r²SCAN ΔSCF gives a Zn atom (neighbours O at 1.87, 2.10, 2.21 and 2.30 Å; H at 1.67 Å; nearest metal Zn at 2.62 Å; 1.67 Å from the defect) at interstitial H (charge -1; as H on metal; nearest metals Zn at 1.7 Å, Zn at 1.7 Å, Zn at 2.4 Å, Zn at 2.5 Å and Zn at 3.0 Å) in amorphous phase of InGaZnO4 (270 K/ps quench) (remark: not checked against measurements; a learned potential made the glass; usually not the lowest form at this charge; without the cell's charged background, about 0.2 eV higher per unit of positive charge) a zinc 2p core-level binding energy minus its mean value in the film without defects of -0.17 eV.